Calculated properties

r2SCAN gives OsSbS (P21/c) a rms displacement at 298 K (Os, a) of 0.049 Å, a rms displacement at 298 K (Os, b) of 0.049 Å, a rms displacement at 298 K (Os, c) of 0.049 Å, a rms displacement at 298 K (Sb, a) of 0.057 Å, a rms displacement at 298 K (Sb, b) of 0.056 Å and a rms displacement at 298 K (Sb, c) of 0.058 Å.
r2SCAN gives K3Ca2RuO6 (C2/m) a rms displacement at 298 K (K, a) of 0.115 Å, a rms displacement at 298 K (K, b) of 0.107 Å, a rms displacement at 298 K (K, c) of 0.104 Å, a rms displacement at 298 K (Ca, a) of 0.073 Å, a rms displacement at 298 K (Ca, b) of 0.073 Å and a rms displacement at 298 K (Ca, c) of 0.083 Å.
r2SCAN gives BiZrTaO6 (P-31c) a rms displacement at 298 K (O, c) of 0.093 Å and a rms displacement at 298 K (O, perpendicular to c) of 0.089 Å.
r2SCAN gives YAgHfS4 (Imma) a rms displacement at 298 K (Hf, a) of 0.086 Å, a rms displacement at 298 K (Hf, b) of 0.103 Å, a rms displacement at 298 K (Hf, c) of 0.091 Å, a rms displacement at 298 K (S, a) of 0.092 Å, a rms displacement at 298 K (S, b) of 0.102 Å and a rms displacement at 298 K (S, c) of 0.097 Å.
r2SCAN predicts that Sc4BiS2 (Cmcm) has a rms displacement at 298 K (Sc, a) of 0.087 Å, a rms displacement at 298 K (Sc, b) of 0.091 Å, a rms displacement at 298 K (Sc, c) of 0.104 Å, a rms displacement at 298 K (Bi, a) of 0.073 Å, a rms displacement at 298 K (Bi, b) of 0.091 Å and a rms displacement at 298 K (Bi, c) of 0.093 Å.
r2SCAN gives Zn3Ta2O8 (C2/c) a rms displacement at 298 K (O, a) of 0.086 Å, a rms displacement at 298 K (O, b) of 0.088 Å and a rms displacement at 298 K (O, c) of 0.089 Å.
r2SCAN gives AgCuAl2O4 (P-6m2) a rms displacement at 298 K (O, c) of 0.061 Å and a rms displacement at 298 K (O, perpendicular to c) of 0.065 Å.
r2SCAN predicts that α-Si3N4 has a rms displacement at 298 K (Si, c) of 0.049 Å, a rms displacement at 298 K (Si, perpendicular to c) of 0.050 Å, a rms displacement at 298 K (N, c) of 0.059 Å and a rms displacement at 298 K (N, perpendicular to c) of 0.060 Å.